Calculated properties

[LAK] Hf3S4SeTe (#156), (0001)-plane biaxial strain: -0.8%: theoretical band gap = 0.00 eV
[r2SCAN] ZrAgAl (P-62m): theoretical band gap = 0.00 eV
[r²SCAN+SOC] Au6Sn2Bi3Sb (gold tin bismuth antimonide) (#38): theoretical band gap = 0.00 eV
[GW (G₀W₀@r²SCAN)] PbHg2STe2 (#44): theoretical band gap = 1.11 eV
[HSE06] Hf2AlC (hafnium aluminum carbide) (#194), same cell size and shape as Ta2AlC: theoretical band gap = 0.00 eV
[r2SCAN] NbHf2Se2Te4 (#156): theoretical band gap = 0.00 eV
[SCAN] Ca4H6BrCl (#12), +3% strain along [010], no Poisson relaxation: theoretical band gap = 2.18 eV
[HSE06] IrCo5 intermetallic (#189), under +2.4% shear between [1-100] and [0001] (remark: doubtful: the cell isn't fully relaxed): theoretical band gap = 0.00 eV
[TM] UIrGa5 intermetallic (#123), +0.5% [100] uniaxial strain: theoretical band gap = 0.00 eV
[HSE06] La2Ni17 (R-3m): theoretical band gap = 0.00 eV
[HSE06+D3(BJ)] 1T-VTe2 (P-3m1), spins alternating (0001) planes: theoretical band gap = 0.00 eV
[GW (G₀W₀@PBEsol)] Mg2CdZnTe4 (magnesium cadmium zinc telluride) (#8), -1.5% strain along [001], no Poisson relaxation: theoretical band gap = 2.33 eV
[HSE06+D3(BJ)] Ta2WMoSe8 (tantalum tungsten molybdenum selenide) (#187), -1.6% [11-20] uniaxial strain: theoretical band gap = 0.00 eV
[HSE06] cubic stannic oxide (#205), under +2.25% shear between [110] and [001]: theoretical band gap = 2.62 eV [observed: SnO2 (phase not stated): band gap 3.5 eV (approximate value, undoped n-type)]
[r2SCAN] Ba4Pt (Pm-3m), +1.5% biaxial strain in the (001) plane, other dimensions held: theoretical band gap = 0.00 eV
[r2SCAN] TiV2Cr intermetallic (#71): theoretical band gap = 0.00 eV